- CaCuSb (P63/mmc), (10-12) facet: r2SCAN+rVV10 work function φ 3.50 eV